Simulation summary

Formula	Symmetry	Case	Method	Density of states within about 0.4 eV of the Fermi level [states/eV per atom]
MoCrY2CSi2	Cm, #8	vanadium-for-Cr substitution, 1 out of 4	r2SCAN+rVV10	0.366
RuWTi2	P4/mmm, #123	Pd_{Ru} center, with 25% palladium	optB88-vdW	0.824
SnPt2Sc	P63/mmc, #194	neutral O_{i} center, cell size N_atoms = 32	DFT-PBEsol	0.401
W5NbTa2	P2/m, #10	-	v2-sregTM	0.584